We ran PBEsol on HSE06 geometries on the B_Si–N_O pair in sinoite (disilicon dinitride oxide) (charge 0, spin 1, about C1 symmetry, nucleus: N with 1 B at 1.56 Å and 2 Si at 1.72 Å, 2.47 Å from the atom with the most spin) and found that its isotropic hyperfine parameter A_iso of ¹⁴N is 5.45 MHz, its axial part b of the ¹⁴N hyperfine interaction (A∥ = a_iso + 2b) is 3.05 MHz, its e²Qq/h (¹⁴N) is -1.73 MHz and its spin density integrated over the atom's Voronoi cell is 0.120 electrons.
We ran r2SCAN on HSE06 geometries on the Be_Al–Mg_Al pair in wurtzite aluminum nitride in P6_3mc (charge -1, spin 1/2, about Cs symmetry, nucleus: N with 4 Al at 1.88 to 1.90 Å, 2.92 Å from the atom with the most spin, mean of 2 alike) (remark: in a test radical the isotropic part was over 25% off the all-electron value) and found that its isotropic hyperfine parameter A_iso of ¹⁴N is 2.20 MHz and its axial part b of the ¹⁴N hyperfine interaction (A∥ = a_iso + 2b) is 1.97 MHz.
We ran PBEsol on HSE06 geometries on the Fe_Ga–Sn_Ga pair in hexagonal gallium nitride (charge +1, spin 5/2, about Cs symmetry, nucleus: N with 3 Ga at 1.95 Å and 1 Fe at 1.96 Å, 1.96 Å from the atom with the most spin, mean of 2 alike) and found that its isotropic hyperfine parameter A_iso of ¹⁴N is 4.03 MHz, its axial part b of the ¹⁴N hyperfine interaction (A∥ = a_iso + 2b) is 0.96 MHz, its e²Qq/h (¹⁴N) is -0.71 MHz and its spin density integrated over the atom's Voronoi cell is 0.205 electrons.
We ran hybrid DFT (HSE06) on the C_N–S_N pair in BN (boron nitride) in F-43m (charge +1, spin 1/2, about Cs symmetry, nucleus: N with 4 B at 1.55 to 1.58 Å, 2.56 Å from the atom with the most spin) and found that its isotropic hyperfine parameter A_iso of ¹⁴N is 7.76 MHz, its axial part b of the ¹⁴N hyperfine interaction (A∥ = a_iso + 2b) is 4.10 MHz, its e²Qq/h (¹⁴N) is 0.52 MHz, its ηQ is 0.68, its spin density integrated over the atom's Voronoi cell is 0.063 electrons and its integrated s spin density inside the atomic PAW sphere is 0.004 electrons.